Computed values

Compound	Space group	Case	Theory	Remark	Result	experiment
Sc3AlInN5	Imm2	-	r2SCAN+rVV10	doubtful: it includes the strain energy of another functional's geometry	E_form -1.58 eV/atom	-
hexagonal molybdenum phosphide(11-20) surface	-	8.1 Å film	PBE	-	vacuum work function 4.55 eV	-
β-gallium(III) selenide(010) surface	Cc	6.0 Å film	PET-OMAD-S+D3(BJ) (machine-learned potential)	-	E_surf 0.61 J m⁻²	-
Ca3AsSb	Pm-3m	-	PBE	-	volume 33.1 Å³/atom	-
rutile-type silica(110) surface	-	8.9 Å film	PET-OMat-S (machine-learned potential)	-	E_surf 1.18 J m⁻²	SiO2 (phase not stated): mean surface energy 0.307 J/m² (silica)
WMoO6	Pm	-	PBE	-	calculated energy gap 1.33 eV	-
Hf3NbO8	I-42m	neutral O-site vacancy (V_O) (4-fold site), 24-atom cell, from the pure elements	r²SCAN	doubtful: it includes the strain energy of another functional's geometry	ΔEf 5.66 eV	-
TiSnS4(110) surface	Imma	7.6 Å film	HSE06	-	calculated Eg^dir 1.415 eV	-
TiMo(010) surface	Cmmm	11.7 Å film	r²SCAN	-	vacuum work function 4.67 eV	-
TiZrC2	P4/mmm	-	PBE	-	E_form -0.82 eV/atom	-
BiSb3Se4Te2	Pm	sheet, 1 layer	PBE+D3(BJ)	-	average nearest-neighbor distance 2.848 Å; thickness excluding van der Waals radii 7.246 Å; length of lattice vector a 4.108 Å; length of lattice vector b 7.129 Å	-
SnGeSi2O8	Immm	-	PBE	-	E_form -1.89 eV/atom	-